{"formula": "InGaZnO4 in a low-density amorphous state at 4.75 g/cm³", "case": "O atom (of a hydroxyl; neighbours Ga at 1.93 Å (which has 4 O), In at 2.13 Å (5 O); H at 1.000 Å; 1.0 Å from the defect) at interstitial H (charge -1; as a hydroxyl; nearest metals Ga at 2.4 Å, In at 2.5 Å, Zn at 2.7 Å, In at 2.9 Å and In at 3.0 Å)", "xc": "r2SCAN ΔSCF", "remark": "a learned potential made the glass; metals trap two of the electrons, and in HSE06 such forms are almost never as stable as charge +1; without the cell's charged background, about 0.2 eV higher per unit of positive charge", "E_B(O 1s) − ⟨E_B(O 1s, defect-free film)⟩ [eV]": 0.66}